DFT results

1. cubic RbMgH3, neutral vacancy on the H sublattice (VH), pure-element reservoirs, 40-atom supercell: PBEsol formation enthalpy 1.35 eV
2. GeSiC2 (P3m1), neutral C vacancy (next to 4 Ge), under -1% of biaxial strain in the (0001) plane, 32-atom cell, from the pure elements: MACE-MPA-0 (machine-learned potential) formation enthalpy 1.09 eV
3. FePtNi6 (Fm-3m), neutral vacancy on the Pt sublattice (VPt), pure-element reservoirs, 32-atom supercell: SevenNet-0 (machine-learned potential) formation enthalpy 1.51 eV
4. In2GaTe3 (Immm), neutral vacancy on the Te sublattice (VTe) (site 1 of 2), pure-element reservoirs, 30-atom supercell: r2SCAN formation enthalpy 1.80 eV
5. CoNiSi4 (R-3m), neutral Co on the Si site (CoSi) (next to 4 Ni), pure-element reservoirs, 48-atom supercell: PBE formation enthalpy 0.81 eV
6. CdI2-type MgBr2, neutral vacancy on the Mg sublattice (VMg), in-plane strain: -0.5% biaxial, plane: (0001), cell size: 27 atoms, μ_Br at the Br-rich limit: MACE-MPA-0+D3(BJ) (machine-learned potential) formation enthalpy 0.16 eV
7. Ga3AsSb2 (I-4m2), neutral F in an interstitial position (F_i), pure-element reservoirs, 30-atom supercell: PET-MAD-S 1.6+D3(BJ) (machine-learned potential) formation enthalpy -2.19 eV
8. MgCdGe2As4 (I-4), neutral Ge-on-Mg antisite, 32-atom cell, from the pure elements: PBEsol (remark: doubtful: it includes the strain energy of another functional's geometry) formation enthalpy 1.80 eV
9. TeO2 (P43212), neutral vacancy on the Te sublattice (VTe), 24-atom cell, Te-rich growth conditions: SevenNet-l3i5 (machine-learned potential) formation enthalpy 4.96 eV
10. Sn2SiGeC4 (P-4m2), neutral Ge on the Si site (GeSi), pure-element reservoirs, 32-atom supercell: MACE-MPA-0 (machine-learned potential) formation enthalpy 1.18 eV
11. WMoSi4 (C2/m), neutral Mo-on-W antisite, 36-atom cell, from the pure elements: rev-vdW-DF2 (remark: doubtful: it includes the strain energy of another functional's geometry) formation enthalpy -0.47 eV
12. WMoSeTe3 (P3m1), neutral Mo on the W site (MoW), pure-element reservoirs, 24-atom supercell: rev-vdW-DF2 formation enthalpy -0.54 eV